Calculated properties

r²SCAN with HSE06 band edges run on Y5Ge3 contact to AlGaN2(0001) (remark: this method failed its lab check) finished: n-type SBH = 0.47 eV, p-type SBH = 3.71 eV